DFT results

monoclinic OsSbTe (space group P21/c, no. 14) / r2SCAN meta-GGA / polaron mass for holes: 1.5 m_0